As3 B4 Bi3 In2 in P3m1 was studied in mBEEF, where its formation energy per atom equals 0.42 eV atom⁻¹.
Within PBEsol+D3(BJ), Li6PN in P-3m1 (2 + 2 superlattice) is found to have a formation energy per atom of -0.54 eV atom⁻¹.
Ca1 In2 Mg6 in P4/mmm was studied in DFT (r2SCAN), where its formation energy per atom equals -0.16 eV atom⁻¹.
RuPd5 in P-62m was studied in hybrid DFT (HSE06), where its formation energy per atom equals 0.19 eV atom⁻¹.
Pb2 S1 Se1 Te2 Zn2 in Pm was studied in N12, where its formation energy per atom equals -0.37 eV atom⁻¹.
Within rVV10, Be1 Mn2 O8 in P-3m1 is found to have a formation energy per atom of -1.48 eV atom⁻¹.
Within PBEsol+SOC, FrLiHgS2 in I-4m2 (remark: doubtful: it includes the strain energy of another functional's geometry) is found to have a formation energy per atom of -0.91 eV atom⁻¹.
Within DFT (PBEsol), Cu1 Ru1 Si2 Sr1 in I-4m2 is found to have a formation energy per atom of -0.46 eV atom⁻¹.
C5 Nb2 Ru1 W2 in P3m1 was studied in WC (remark: doubtful: it includes the strain energy of another functional's geometry), where its formation energy per atom equals -0.08 eV atom⁻¹.
C3 Cd3 Se1 in P-6m2 was studied in optB88-vdW, where its formation energy per atom equals 0.73 eV atom⁻¹.
Ag1 Li1 Pd2 Zr2 in Amm2 was studied in DFT (r2SCAN), where its formation energy per atom equals -0.41 eV atom⁻¹.
Au1 Ga1 Ni1 Sr1 in R3m was studied in hybrid DFT (HSE06), where its formation energy per atom equals -0.45 eV atom⁻¹.
C1 Hf3 N3 Ta1 in P4/mmm was studied in DFT (r2SCAN), where its formation energy per atom equals -1.58 eV atom⁻¹.
Within SCAN, Ge2 In1 O7 Sc1 in C2 (remark: doubtful: it includes the strain energy of another functional's geometry) is found to have a formation energy per atom of -2.34 eV atom⁻¹.
Cu1 Ni1 Ru1 Ta1 in Pmmm was studied in r²SCAN+rVV10, where its formation energy per atom equals -0.22 eV atom⁻¹.
Al1 In1 S6 Zn3 in R3m was studied in GAM (remark: doubtful: it includes the strain energy of another functional's geometry), where its formation energy per atom equals -0.44 eV atom⁻¹.
Ag2 Cu3 Ge1 in R-3m was studied in PET-OMat-S (machine-learned potential), where its formation energy per atom equals 0.00 eV atom⁻¹.
As2 Na1 Ni1 V1 in I-4m2 was studied in MACE-MPA-0 (machine-learned potential), where its formation energy per atom equals -0.41 eV atom⁻¹.
Within PET-OMAD-S (machine-learned potential), Y3Sc2GaN6 in Cmmm is found to have a formation energy per atom of -1.53 eV atom⁻¹.
Within DFT (PBEsol), NbPd2Pt in P4/mmm is found to have a formation energy per atom of -0.42 eV atom⁻¹.
Li2ZnSnSe2Te2 in C2 was studied in DFT (PBEsol), where its formation energy per atom equals -0.63 eV atom⁻¹.
Within DFT (PBEsol), Ta2Se5 in C2/m is found to have a formation energy per atom of -0.34 eV atom⁻¹.
Ir4 Mg3 Zr1 in Im-3m was studied in MS-PBEl (remark: doubtful: it includes the strain energy of another functional's geometry), where its formation energy per atom equals -0.47 eV atom⁻¹.
Within r²SCAN+rVV10, Ti1 Zn3 Zr2 in P4/mmm is found to have a formation energy per atom of -0.30 eV atom⁻¹.